Formula  Case  Theory  Remark  net Ru loading per cycle at T = 100 °C [atoms/nm²]  net Ru loading per cycle at T = 200 °C [atoms/nm²]  net Ru loading per cycle at T = 300 °C [atoms/nm²]  net Ru loading per cycle at T = 400 °C [atoms/nm²]
thermal ALD of Ru on Ru(0001) from RuCl4, then SiH4  doses: 10 Pa for 2 s then 100 Pa for 10 s, with 5 s purges  a mean-field microkinetic model on RPBE//rev-vdW-DF2 (worse than guessing on published processes)  this model missed its lab check; some by-products' volatility is assumed; self-limited growth  5.6  8.1  9.1  10